First-principles data

1. SrAsH(110) surface in P21/m, monoclinic, film thickness 15.8 Å: PBEsol CBM depth below vacuum 3.0 eV
2. LaAuS2(10-10) surface in R-3m, rhombohedral, film thickness 7.7 Å: PBEsol CBM depth below vacuum 4.4 eV
3. AcCuTeO6(11-20) surface in P312, trigonal, film thickness 5.2 Å: PBEsol CBM depth below vacuum 5.6 eV
4. SrTcO3, (110) film, about 10 Å thick (on the ordered crystal's own axes): TASK CBM depth below vacuum 2.6 eV
5. MgPbSnSe3(11-20) surface in P3m1, trigonal, film thickness 8.3 Å: TASK CBM depth below vacuum 2.5 eV
6. Cs2CaClI3 in Immm, (010) surface, 12.1 Å film: HSEsol CBM depth below vacuum 1.5 eV
7. ScInTe3 in Cmc21, orthorhombic, atomically thin sheet, thickness 1 layer: rVV10 CBM depth below vacuum 4.8 eV
8. MgCu2SiSe4(100) surface in I-42m, tetragonal, film thickness 5.7 Å: HSE06 (remark: doubtful: the cells may differ in a second way, such as a distortion that only some of them made, so their differences needn't come from the stated change) CBM depth below vacuum 2.7 eV
9. wurtzite CdSe(10-10) surface in P63mc, hexagonal, film thickness 3.7 Å: PBEsol CBM depth below vacuum 3.9 eV [observed: CdSe (P63mc): electron affinity 4.95 eV (approximate value)]
10. Cs2GeBr6(111) surface in Fm-3m, cubic, film thickness 12.3 Å: r2SCAN CBM depth below vacuum 4.9 eV
11. GeSbTe3 in R-3, rhombohedral, atomically thin sheet, thickness 1 layer: LDA CBM depth below vacuum 4.5 eV
12. NaCuF3 in Pnma, (001) surface, 5.4 Å film: r2SCAN CBM depth below vacuum 5.2 eV